Computed values

## RbAu<sub>3</sub>Se<sub>2</sub> (P-3m1), -0.75% uniaxial strain parallel to [0001]
WC results
calculated smallest direct gap: 1.606 eV

## cubic PbTiO3 (Pm-3m)
PBE0 results
calculated smallest direct gap: 3.456 eV

## GeSi<sub>7</sub> (Pm), sheared by +4.5% between the [010] and [100] axes
DFT-PBEsol results
remark: doubtful: the gap is so narrow that the bands may be crossed or inverted
calculated smallest direct gap: 0.203 eV

## CsRbBi<sub>2</sub>F<sub>8</sub> (P2/m)
HSE06+D3(BJ)-ATM results
calculated smallest direct gap: 6.092 eV